{"compound": "Cu3SiSe4", "space_group": "No. 121", "method": "r²SCAN+rVV10", "bulk modulus [GPa]": 79}
{"compound": "Mn8Ca7Si17O48", "space_group": "No. 1", "method": "r²SCAN+U", "bulk modulus [GPa]": 97}
{"compound": "PdPtIn2", "space_group": "P-3m1", "method": "DFT-r2SCAN", "bulk modulus [GPa]": 113}
{"compound": "Ga2Sc4YSrSi2S2", "space_group": "No. 59", "method": "DFT-PBEsol", "bulk modulus [GPa]": 86}
{"compound": "NbNi2BO6", "space_group": "No. 62", "method": "r²SCAN+U", "bulk modulus [GPa]": 194}
{"compound": "YZnPO8S", "space_group": "No. 119", "method": "DFT-r2SCAN", "bulk modulus [GPa]": 120}
{"compound": "Ta6Hf2N9", "space_group": "No. 38", "method": "DFT-r2SCAN", "bulk modulus [GPa]": 259}
{"compound": "LiCa4B3N6", "space_group": "Im-3m", "method": "DFT-r2SCAN", "bulk modulus [GPa]": 92}
{"compound": "Pr2TeSe2", "space_group": "No. 122", "method": "r²SCAN+rVV10", "bulk modulus [GPa]": 57}
{"compound": "Hf4CsN5", "space_group": "No. 194", "method": "r²SCAN+rVV10", "bulk modulus [GPa]": 167}
{"compound": "ZnSe2", "space_group": "P42/m", "method": "r²SCAN+rVV10", "bulk modulus [GPa]": 27}
{"compound": "SnNaN", "space_group": "No. 186", "method": "r²SCAN+rVV10", "bulk modulus [GPa]": 62}
{"compound": "CuGd15Ca8O32", "space_group": "No. 12", "method": "DFT-r2SCAN", "bulk modulus [GPa]": 109}
{"compound": "A15 elemental iron", "space_group": "No. 223", "method": "DFT-r2SCAN", "bulk modulus [GPa]": 167, "observed": "Fe (Im-3m): bulk modulus 173 GPa (single crystal, from single-crystal elastic constants)"}
{"compound": "RhMg2Cs2Sb3O12", "space_group": "No. 81", "method": "DFT-PBEsol", "bulk modulus [GPa]": 68}
{"compound": "MoTiC2", "space_group": "No. 160", "method": "DFT-r2SCAN", "bulk modulus [GPa]": 310}
{"compound": "Ti3V2Ru2", "space_group": "R-3m", "method": "DFT-r2SCAN", "bulk modulus [GPa]": 190}
{"compound": "Al2HgGeAs4", "space_group": "No. 121", "method": "r²SCAN+rVV10", "bulk modulus [GPa]": 72}
{"compound": "GaMg2Sr2LiN4", "space_group": "No. 11", "method": "DFT-r2SCAN", "bulk modulus [GPa]": 99}
{"compound": "Zn2Ni", "space_group": "No. 12", "method": "DFT-r2SCAN", "bulk modulus [GPa]": 139}
{"compound": "Nb2K3O6F", "space_group": "No. 139", "method": "DFT-r2SCAN", "bulk modulus [GPa]": 98}
{"compound": "Hf6C5O", "space_group": "No. 12", "method": "DFT-r2SCAN", "bulk modulus [GPa]": 242}
{"compound": "Ba6BiAlB6O18", "space_group": "No. 148", "method": "r²SCAN+rVV10", "bulk modulus [GPa]": 92}
{"compound": "CdW3TaTi", "space_group": "No. 129", "method": "DFT-r2SCAN", "bulk modulus [GPa]": 170}